Calculated properties

* Sr₂RhMoO₆ [No. 87]: r²SCAN+U, with HSE06's ε∞ static dielectric constant 20.1
* KBaTiNbO₆ [No. 6]: hybrid DFT (HSE06) theoretical minimum direct band gap 3.67 eV, theoretical SOC-corrected band gap 3.66 eV